monoclinic HfO₂, Hf-site Sr next to Hf-site Ba, charge -2, on the O site with 3 Hf at 2.04 to 2.14 Å, atom: Sr with 7 O at 2.27 to 2.88 Å, part of the defect by HSE06 ΔSCF on r2SCAN geometries (remark: such values missed their lab check, which had only other elements) => Sr 3d binding energy minus that of strontium substituting for hafnium in charge state -2 0.80 eV
rhombohedral LaAlO₃, La-site Sr next to Al-site Hf, charge 0, atom: Sr with 12 O at 2.54 to 3.00 Å and 2 Al at 3.18 to 3.24 Å, part of the defect by HSE06 ΔSCF on r2SCAN geometries (remark: such values missed their lab check, which had only other elements) => Sr 3d binding energy minus that of strontium substituting for lanthanum in charge state -1 0.23 eV
tetragonal SrTiO3 (I4/mcm), F on O's site next to Mg on Ti's site, charge -1, on the O site with 2 Ti at 1.96 Å and 4 Sr at 2.76 Å, atom: Sr with 1 F at 2.60 Å and 11 O at 2.66 to 2.87 Å, 2.6 Å from the defect by r2SCAN ΔSCF (remark: such values missed their lab check, which had only other elements) => EB(Sr 3d) − EB(Sr 3d, perfect crystal) 0.18 eV, Sr 3d BE shift due to initial-state effects, relative to the perfect lattice 0.15 eV, final-state contribution to the Sr 3d core-level shift relative to the perfect crystal 0.03 eV